Calculated properties

[r²SCAN on HSE06 geometries] rutile titanium dioxide, O-site vacancy (V_O), charge 0, spin 1, about C1 symmetry, nucleus: O with 3 Ti at 1.88 to 1.98 Å, 5.8 Å from the atom with the most spin: Voronoi atomic spin population ρ = 0.013 electrons